DFT results

* C19H16ClNO2 [P-1, triclinic]: r2SCAN+rVV10 2p orbital population per N atom (occupied states) 3.6, centre of gravity of the occupied N 2p states with respect to the top of the valence band -3.06 eV, 3p orbital population per Cl atom (occupied states) 5.1, centre of gravity of the occupied Cl 3p states with respect to the top of the valence band -3.10 eV
* La3SbSe6 [Cmc2_1, orthorhombic]: r2SCAN+rVV10 4p orbital population per Se atom (occupied states) 4.6, centre of gravity of the occupied Se 4p states with respect to the top of the valence band -2.04 eV
* Y2Pt2Si [C2/c]: r²SCAN 4d orbital population per Y atom (occupied states) 2.0, barycentre of the filled part of the Y 4d band referenced to the Fermi energy -2.84 eV, 5d orbital population per Pt atom (occupied states) 8.9, barycentre of the filled part of the Pt 5d band referenced to the Fermi energy -4.08 eV, 3p orbital population per Si atom (occupied states) 3.1, barycentre of the filled part of the Si 3p band referenced to the Fermi energy -3.53 eV
* Rb3PuBr6 [P2_1/c, monoclinic]: r2SCAN+U 4p orbital population per Rb atom (occupied states) 6.0, centre of gravity of the occupied Rb 4p states with respect to the top of the valence band -10.07 eV, 6d orbital population per Pu atom (occupied states) 1.9, 5f orbital population per Pu atom (occupied states) 5.2, centre of gravity of the occupied Pu 5f states with respect to the top of the valence band -0.56 eV, 4p orbital population per Br atom (occupied states) 5.5
* Rb2K2Hg2O [C2/m, monoclinic]: r²SCAN 2p orbital population per O atom (occupied states) 5.4, barycentre of the filled part of the O 2p band referenced to the Fermi energy -1.66 eV
* La3AuO [Pnma]: r2SCAN+rVV10 5d orbital population per La atom (occupied states) 2.1, barycentre of the filled part of the La 5d band referenced to the Fermi energy -1.96 eV, 4f orbital population per La atom (occupied states) 0.2, barycentre of the filled part of the La 4f band referenced to the Fermi energy -2.49 eV, 5d orbital population per Au atom (occupied states) 9.4, barycentre of the filled part of the Au 5d band referenced to the Fermi energy -5.10 eV
* Ba5Mg2Sb5F [Cmcm]: r2SCAN+rVV10 2p orbital population per F atom (occupied states) 5.7, centre of gravity of the occupied F 2p states with respect to the top of the valence band -5.93 eV
* TmCu2Ge2 [I4/mmm]: r²SCAN 5d orbital population per Tm atom (occupied states) 2.2, barycentre of the filled part of the Tm 5d band referenced to the Fermi energy -3.14 eV, 3d orbital population per Cu atom (occupied states) 9.7, barycentre of the filled part of the Cu 3d band referenced to the Fermi energy -3.74 eV, 4s orbital population per Ge atom (occupied states) 1.4, barycentre of the filled part of the Ge 4s band referenced to the Fermi energy -9.60 eV